compound & system & functional & remark & result \\
\hline
reaction Ta((CH3)3CN)(N(CH3)2)3* → Ta(CH3C(CH2)(CH3)N)(N(CH3)2)3* + H* on Si-terminated TaSi2(10-12) & - & optB88-vdW//rev-vdW-DF2 & the same calculation in rev-vdW-DF2 missed its lab check & activation energy from the adsorbed reactant 1.60 eV; transition-state energy relative to the gas-phase reactant -0.80 eV \\
SiCl$_{3}$F(ads) → SiCl$_{2}$F(ads) + Cl(ads) on Si-terminated RhSi(011) (MnP type, axes b < a < c) & - & optB88-vdW//rev-vdW-DF2 & the same calculation in rev-vdW-DF2 missed its lab check; further bonds break past the saddle & activation energy from the adsorbed reactant 0.87 eV; transition-state energy relative to the gas-phase reactant 0.33 eV \\
the reaction CHC* → CH* + C* on Al/Rh-terminated RhAl(110) & - & rev-vdW-DF2 & this method missed its lab check & activation energy from the adsorbed reactant 2.18 eV \\
*N₂H₄ → *NH₂NH + *H over Ru(0001) & - & r2SCAN+rVV10//rev-vdW-DF2 & the same calculation in rev-vdW-DF2 missed its lab check & activation energy from the adsorbed reactant 0.93 eV; transition-state energy relative to the gas-phase reactant -0.98 eV \\
CH$_{3}$C(C)CCH$_{2}$* ⟶ CH$_{3}$CC* + CH$_{2}$C* dissociation on the mixed Ru/Si-terminated (110) facet of RuSi (CsCl type) & - & r2SCAN+rVV10//rev-vdW-DF2 & the same calculation in rev-vdW-DF2 missed its lab check & activation energy from the adsorbed reactant 1.15 eV \\
reaction CHC* → CH* + C* on Si-terminated TiSi(210) (axes b < c < a) & - & optB88-vdW//rev-vdW-DF2 & the same calculation in rev-vdW-DF2 missed its lab check; the surface itself rearranges & activation energy from the adsorbed reactant 0.99 eV \\
surface reaction Al(CH$_{3}$)F$_{2}$_ads → Al(CH$_{3}$)F_ads + F_ads on single-crystal W(110) & - & rev-vdW-DF2 & this method missed its lab check & activation energy from the adsorbed reactant 0.63 eV; transition-state energy relative to the gas-phase reactant -1.22 eV \\
reaction Mo((CH3)3CNH)N* → Mo((CH3)3CN)N* + H* on Mo/N-terminated β-Mo2N(001) & - & r2SCAN+rVV10//rev-vdW-DF2 & the same calculation in rev-vdW-DF2 missed its lab check & activation energy from the adsorbed reactant 1.11 eV \\
the reaction BBB* → B2* + B* on Si-terminated CoSi2(111) & - & RPBE//rev-vdW-DF2 & a pose that displaces a surface atom is lower; the saddle has no imaginary mode on a rigid slab; the surface itself rearranges; a lower path, on which other bonds change too, may exist & activation energy from the adsorbed reactant 0.85 eV \\
SiF$_{3}$N(CH$_{3}$)$_{2}$* dissociation into SiF$_{2}$N(CH$_{3}$)$_{2}$* and F* on the Si-terminated C49-TiSi$_{2}$(021) surface (a < c < b) & - & rev-vdW-DF2 & this method missed its lab check; DFT didn't follow the whole path & activation energy from the adsorbed reactant 0.55 eV; transition-state energy relative to the gas-phase reactant 0.02 eV \\
dissociation of adsorbed CH$_{2}$N into adsorbed HCN and H on the Co/Si-terminated CoSi(100) surface & - & r2SCAN+rVV10//rev-vdW-DF2 & the same calculation in rev-vdW-DF2 missed its lab check; the slab's lower magnetic state isn't used & activation energy from the adsorbed reactant 1.12 eV \\
reaction cyclo[C(CHCH$_{3}$)CHCHCHCH]* → cyclo[C(CHCH$_{3}$)CCHCHCH]* + H* on Si-terminated NiSi$_{2}$(111) & - & optB88-vdW//rev-vdW-DF2 & the same calculation in rev-vdW-DF2 missed its lab check & activation energy from the adsorbed reactant 1.73 eV; transition-state energy relative to the gas-phase reactant -0.50 eV \\
IrF$_{6}$(ads) → IrF$_{5}$(ads) + F(ads) on Ir(111) at a F precoverage of 9.7 nm⁻² & A = 1.03 nm² & r2SCAN+rVV10//rev-vdW-DF2 & the same calculation in rev-vdW-DF2 missed its lab check on clean surfaces' barriers & activation energy from the adsorbed reactant 0.61 eV; transition-state energy relative to the gas-phase reactant -2.29 eV; transition-state destabilization relative to the clean surface, both energies referenced to the gas (positive = less stable) 0.47 eV \\
reaction Rh(EtCp)(CO)* → Rh(CO)* + (EtCp)* on Rh(111) & - & r2SCAN+rVV10//rev-vdW-DF2 & the same calculation in rev-vdW-DF2 missed its lab check; DFT didn't follow the whole path; the slab's lower magnetic state isn't used & activation energy from the adsorbed reactant 0.67 eV \\
I atom transfer from adsorbed SiClI$_{2}$ to the Si-terminated NbSi$_{2}$(10$\bar{1}$2) surface, leaving SiClI* & - & rev-vdW-DF2 & this method missed its lab check & activation energy from the adsorbed reactant 0.08 eV \\
reaction tmeda* → CH3N(CH3)CH2CHN(CH3)CH3* + H* on Ni-terminated δ-Ni2Si(100) (axes b < a < c) & tmeda: tetramethylethylenediamine & RPBE//rev-vdW-DF2 & - & activation energy from the adsorbed reactant 1.32 eV; transition-state energy relative to the gas-phase reactant 0.55 eV \\
the reaction CH3NH2* → CH3* + NH2* on Mo(110) & - & rev-vdW-DF2 & this method missed its lab check; a lower path, on which other bonds change too, may exist; probably too high; only an estimate, as no saddle converged & activation energy from the adsorbed reactant 1.42 eV; transition-state energy relative to the gas-phase reactant 0.13 eV \\
the reaction Al(CH3CH(CH2)CH3)2(dmap)* → Al(CH3CH(CH2)CH3)(dmap)* + CH3CH(CH2)CH3* on Al/Ni-terminated NiAl(110) & dmap: 1-dimethylamino-2-propoxide & r2SCAN+rVV10//rev-vdW-DF2 & the same calculation in rev-vdW-DF2 missed its lab check & activation energy from the adsorbed reactant 0.46 eV; transition-state energy relative to the gas-phase reactant -1.50 eV \\
TiNF$_{2}$_ad → TiF$_{2}$_ad + N_ad on TiN(100) (mixed N and Ti termination) & - & rev-vdW-DF2 & this method missed its lab check & activation energy from the adsorbed reactant 2.73 eV \\
elementary step *Al(acac)(CH$_{3}$) → *Al(CH$_{3}$) + *acac on Al$_{3}$Sc(111) (Al/Sc-terminated) & acac: acetylacetonate & r2SCAN+rVV10//rev-vdW-DF2 & the same calculation in rev-vdW-DF2 missed its lab check; DFT didn't follow the whole path & activation energy from the adsorbed reactant 0.49 eV \\
the reaction CHCHCHCCH* → CHCHCHC* + CH* on Ni/Si-terminated NiSi(010) (axes b < a < c) & - & optB88-vdW//rev-vdW-DF2 & the same calculation in rev-vdW-DF2 missed its lab check; the surface itself rearranges & activation energy from the adsorbed reactant 1.41 eV \\
chlorine loss from adsorbed MoOCl$_{4}$ (MoOCl$_{4}$* → MoOCl$_{3}$* + Cl*) on the Mo/Si-terminated (110) slab of tetragonal MoSi$_{2}$ & - & optB88-vdW//rev-vdW-DF2 & the same calculation in rev-vdW-DF2 missed its lab check; it probably has a faster way to split & activation energy from the adsorbed reactant 0.11 eV; transition-state energy relative to the gas-phase reactant -4.83 eV \\
the reaction Ti(N(CH3)2)2(C2H4)Cl* → Ti(N(CH3)2)2Cl* + C2H4* on Al-terminated γ-TiAl(110) & - & RPBE//rev-vdW-DF2 & may include the slab's own magnetism; the program warned about an electronic state & activation energy from the adsorbed reactant 0.42 eV \\
dissociation of adsorbed CHOH into adsorbed HCO and H on the Al/Co-terminated CoAl(110) surface & - & optB88-vdW//rev-vdW-DF2 & the same calculation in rev-vdW-DF2 missed its lab check & activation energy from the adsorbed reactant 0.61 eV \\